First-principles data

At the DFT-r2SCAN level, Cu5As [P-62m] shows a nearest neighbours (Cu–Cu) of 2.56 Å and a nearest neighbours (Cu–As) of 2.57 Å.

According to r2SCAN+rVV10, YbGdSe₃ [Cmcm] has a nearest neighbours (Yb–Se) of 2.74 Å and a nearest neighbours (Gd–Se) of 2.85 Å.

According to r2SCAN+rVV10, Li2TcBr6 [R-3] has a nearest neighbours (Tc–Br) of 2.52 Å and a nearest neighbours (Li–Br) of 2.69 Å.

At the DFT-r2SCAN level, Sn₂RuY₂ [C2/m] shows a nearest neighbours (Ru–Sn) of 2.63 Å and a nearest neighbours (Y–Ru) of 3.06 Å.